Calculated properties

| formula | system | method | remark | result |
|---|---|---|---|---|
| H-covered Ru(0001) (θ = 1 ML, fcc sites) | C atom (bonded to 2 H, N and C; one of 2 alike) of intact adsorbed SiH3(NEt2), surface concentration Γ = 0.99 nm⁻² | r2SCAN+rVV10 | - | C–H bond length 1.09 Å; C–N bond length 1.47 Å; length of the C–C bond 1.52 Å; height above the topmost non-hydrogen atom of the adsorbate-free surface 3.5 Å |
| zinc-blende ZnS(110) with one H₂S per outermost Zn, two thirds intact and one third as SH + H | C atom (in C5H16NSi, which has no bond to the surface; bonded to 3 H and N; one of 2 alike) of reacted SiMe3(NMe2) (turned into C5H16NSi (with H from the slab, with no bond to the surface)), surface concentration Γ = 0.82 nm⁻² | r2SCAN+rVV10 | the surface is metastable, as it has a lower form; other products may be lower | C–H bond length 1.09 Å; C–N bond length 1.49 Å; height above the topmost non-hydrogen atom of the adsorbate-free surface 1.9 Å |
| bare Ir(111) | C atom (bonded to H and 2 C, and to Ir of the surface; C-C 1.48 to 1.51 Å, C-surface Ir 2.10 Å; one of 2 alike) of intact adsorbed (1,3-cyclohexadiene)(methylcyclopentadienyl)iridium, coverage 0.98 per nm² | r2SCAN+rVV10 | partly dissociated, with a bond stretched by over 18% | C–H bond length 1.09 Å; height above the topmost non-hydrogen atom of the adsorbate-free surface 2.1 Å |
| SiO₂ (amorphous, 4.1 surface F per nm²) | C atom (bonded to 3 H and Al; one of 2 alike) of intact adsorbed AlMe2Cl, surface concentration Γ = 0.69 nm⁻² | r2SCAN+rVV10 | one small patch, and a learned potential made the glass; the surface is metastable, as it has a lower form; at best metastable, as a reacted form is lower | C–H bond length 1.09 Å; C–Al bond length 1.94 Å; height above the topmost non-hydrogen atom of the adsorbate-free surface 1.9 Å |
| fluorinated bixbyite Y₂O₃(111) surface (3.1 bridging F/nm²) | C atom (in C5H7O2; bonded to 3 H and C; one of 2 alike) of reacted acetylacetone (enol) (split into C5H7O2 (on Y) and H (on O)), surface concentration Γ = 0.52 nm⁻² | r2SCAN+rVV10 | other products may be lower | C–H bond length 1.09 Å; length of the C–C bond 1.50 Å; height above the topmost non-hydrogen atom of the adsorbate-free surface 3.0 Å |
| pristine β-Si₃N₄(0001) | C atom (in C8H12Pt; bonded to H, 2 C and Pt) of reacted Pt(MeCp)Me3 (split into C9H15Pt (on N and Si) and H (on N)), surface concentration Γ = 0.67 nm⁻² | r2SCAN+rVV10 | the surface is metastable, as it has a lower form; other products may be lower | C–H bond length 1.09 Å; smallest bond length d(C–C) 1.46 Å; upper end of the C–C bond-length range 1.52 Å; C–Pt bond length 2.21 Å; height above the topmost non-hydrogen atom of the adsorbate-free surface 2.4 Å |
| bare InP(110) | C atom (in C2H6In; bonded to 3 H and In; C-In 2.17 Å) of reacted InMe3 (split into C2H6In (on In and P) and CH3 (on P)), coverage 0.68 per nm² | r2SCAN+rVV10 | other products may be lower | C–H bond length 1.09 Å; height above the topmost non-hydrogen atom of the adsorbate-free surface 3.3 Å |
| clean NiSi(010) surface (indexed in Pnma with b as the shortest axis) | C atom (bonded to 3 H and O; one of 4 alike) of intact adsorbed Ti(OMe)4, surface concentration Γ = 0.89 nm⁻² | r2SCAN+rVV10 | the thin slab distorts; the surface is metastable, as it has a lower form; partly dissociated, with a bond stretched by over 18% | C–H bond length 1.09 Å; C–O bond length 1.43 Å; height above the topmost non-hydrogen atom of the adsorbate-free surface 2.7 Å |